Simulation summary

When Fe-doped zinc-blende GaN (8.33% of cations replaced) (zero pressure, one Ga₄₄Fe₄N₄₈ SQS) is calculated with GGA-PBEsol (remark: the same calculation in HSE06 missed its lab check; an electronic state is unsure), the calculated band gap (counting any defect levels) is 0.22 eV.
We ran rev-vdW-DF2 on a bilayer of GaSe-type GaInS2 (S-Ga-In-S from the bottom) on SnSe2 in AbC BccB stacking (sites lettered from the bottom, anions in capitals, strained to a common lattice) (remark: not checked against measurements) and found that its calculated band gap is 0.61 eV.
We ran HSE06 on r²SCAN+rVV10 geometries on wurtzite AlN with Li on 8.33% of the cation sites and P on 8.33% of the cation sites (stress-free, one quasi-random Al40Li4P4N48 cell, uniform polarization reversal through the layered hexagonal structure) and found that its calculated band gap (at the transition state) is 2.89 eV.
We ran HSE06 on r²SCAN+rVV10 geometries on zincblende Al₀.₆₇Sc₀.₃₃N with 4.17% of the cations replaced by Si and 4.17% of the anions by C (zero pressure, one Al₃₀Sc₁₆Si₂C₂N₄₆ SQS) (remark: this method missed its lab check) and found that its calculated band gap (counting any defect levels) is 3.23 eV.
When wurtzite AlN with Hf on 6.25% of the cation sites and compensating vacancies on 2.08% of the cation sites ((0001) film at +3% biaxial strain, one quasi-random Al44Hf3N48 cell, lowest unconstrained path found for polarization reversal in 48 formula units) is calculated with HSE06 on r²SCAN+rVV10 geometries, the calculated band gap (at the transition state) is 3.71 eV.
We ran HSE06 on r²SCAN+rVV10 geometries on perovskite BaTiO3 with 1 Sr for Ba and 1 Zr for Ti in 8 formula units (one quasi-random cell, stress-free, space group R3m) (remark: not checked against measurements) and found that its calculated band gap is 3.97 eV.
We ran HSE06 on r²SCAN+rVV10 geometries on wz-GaN:Sr,Hf with 12.5% Sr and 12.5% Hf as percentages of all cation sites (zero stress, single Ga₃₆Sr₆Hf₆N₄₈ SQS, lowest-energy unconstrained switching path found, 48 f.u. reversed) and found that its calculated band gap (at the transition state) is 2.21 eV.
When orthorhombic antipolar HfO₂ (space group No. 61, Pbca) containing strontium on 6.25% of its cation sites and charge-balancing oxygen vacancies on 3.12% of its O sites (in-plane lattice fixed to the polar phase's (001) plane at 0% biaxial strain, most stable orientation of this phase, one Hf₃₀Sr₂O₆₂ special quasirandom structure) is calculated with DFT-LDA (remark: not checked against measurements), the calculated band gap (counting any defect levels) is 4.03 eV.
We ran HSE06 on r²SCAN+rVV10 geometries on Pca2₁ HfO₂ with 6.25% La on cation sites, compensated by vacancies on 1.56% of O sites (in-plane lattice fixed to the polar phase's (111) plane at -2% biaxial strain, most stable orientation of this phase, one Hf₃₀La₂O₆₃ special quasirandom structure) (remark: not checked against measurements) and found that its calculated band gap (counting any defect levels) is 5.23 eV.
We ran HSE06 on r²SCAN+rVV10 geometries on wz-AlN:Zn,Ge with 8.33% Zn and 8.33% Ge as percentages of all cation sites (zero pressure, one Al₄₀Zn₄Ge₄N₄₈ SQS) (remark: this method missed its lab check) and found that its calculated band gap (counting any defect levels) is 4.18 eV.
When Pca2₁ ZrO₂ with 6.25% Ba on cation sites, compensated by vacancies on 3.12% of O sites (0% biaxially strained (111) film, disorder represented by a single Zr₃₀Ba₂O₆₂ SQS, concerted polarization flip via Pbcm as the oxygens pass between cations from one side of their plane to the other) is calculated with HSE06 on r²SCAN+rVV10 geometries, the calculated band gap (at the transition state) is 4.91 eV.
We ran HSE06 on r²SCAN+rVV10 geometries on Be/Ge co-doped rocksalt GaN with 4.17% Be and 4.17% Ge on the cation sites (zero pressure, one Ga₄₄Be₂Ge₂N₄₈ SQS) (remark: this method missed its lab check) and found that its calculated band gap (counting any defect levels) is 1.90 eV.
When zb-AlN:Ga,Y with Ga on 12.5% and Y on 12.5% of cation sites (zero pressure, one Al₃₆Ga₆Y₆N₄₈ SQS) is calculated with HSE06 on r²SCAN+rVV10 geometries (remark: this method missed its lab check), the calculated band gap (counting any defect levels) is 4.15 eV.
When Pca2₁ Hf₀.₇₅Zr₀.₂₅O₂ with 12.5% Gd on cation sites, compensated by vacancies on 3.12% of O sites (zero pressure, one Hf₂₁Zr₇Gd₄O₆₂ SQS) is calculated with DFT-LDA (remark: not checked against measurements; 4f levels left out), the calculated band gap (counting any defect levels) is 3.79 eV.
When Mg/W co-doped tetragonal ZrO₂ (P42/nmc) with 6.25% Mg and 6.25% W on the cation sites (zero pressure, one Zr₂₈Mg₂W₂O₆₄ SQS) is calculated with HSE06 on r²SCAN+rVV10 geometries (remark: not checked against measurements; the tetragonal cell is distorted, and is tetragonal only on average), the calculated band gap (counting any defect levels) is 4.38 eV.
We ran r²SCAN+rVV10 on Pca2₁ ZrO₂ with 12.5% Ga on cation sites, compensated by vacancies on 3.12% of O sites (in-plane lattice fixed to the polar phase's (111) plane at +2% biaxial strain, most stable orientation of this phase, one Zr₂₈Ga₄O₆₂ special quasirandom structure) (remark: not checked against measurements; the best-oriented polar phase is strongly distorted) and found that its calculated band gap (counting any defect levels) is 4.06 eV.